DFT results

With SevenNet-0 (machine-learned potential), we obtain for trigonal silver gallium oxide in #156 a formation energy of -0.97 eV per atom.
Calculations on monoclinic PdPtGeSi in #6 (2 + 2 superlattice) with LDA (remark: doubtful: it includes the strain energy of another functional's geometry) yield a formation energy of -0.57 eV per atom.
Calculations on orthorhombic BaSrZrTiO6 in #25 (2 + 2 superlattice) with MACE-MPA-0 (machine-learned potential) yield a formation energy of -3.30 eV per atom.
With LAK, we obtain for orthorhombic Fe2PdPtNi4 in #25 (1 + 1 superlattice) (remark: doubtful: it includes the strain energy of another functional's geometry) a formation energy of -0.13 eV per atom.
With PBE, we obtain for c-hafnium oxide (remark: doubtful: it includes the strain energy of another functional's geometry) a formation energy of -3.54 eV per atom. Experimentally, HfO2 (phase not stated) has a formation enthalpy of -1094 kJ/mol, or -3.78 eV/atom.
Calculations on monoclinic PdRuCo8 in #13 (2 + 2 superlattice) with MACE-MPA-0 (machine-learned potential) yield a formation energy of 0.11 eV per atom.
With PBEsol, we obtain for TaNbCN in P321 (1 + 1 superlattice) a formation energy of -0.78 eV per atom.
Calculations on trigonal Pd2Ni2SeSTe2 in #156 (2 + 2 superlattice) with PBE yield a formation energy of -0.21 eV per atom.
With revPBE+D3(BJ), we obtain for trigonal Cd2ZnS3 in #156 (remark: doubtful: it includes the strain energy of another functional's geometry) a formation energy of -0.71 eV per atom.
Calculations on InGaSb2 in P3m1 (3 + 3 superlattice) with r²SCAN yield a formation energy of -0.20 eV per atom.
Calculations on a sheet of InSbTe3 with PBEsol+D3(BJ) (remark: doubtful: it includes the strain energy of another functional's geometry) yield a formation energy of -0.01 eV per atom.
Calculations on orthorhombic TiVO4 in #30 with SCAN (remark: doubtful: it includes the strain energy of another functional's geometry) yield a formation energy of -3.01 eV per atom.
Calculations on hexagonal KSnSb in #186 with PBEsol yield a formation energy of -0.33 eV per atom.
With PBE+D3(BJ), we obtain for a free-standing 2D crystal of WSTe a formation energy of -0.33 eV per atom.
Calculations on rhombohedral HgGeO3 in #167 with PBEsol yield a formation energy of -1.09 eV per atom.
With PBE, we obtain for PdNiZn2 in Pmmm a formation energy of -0.39 eV per atom.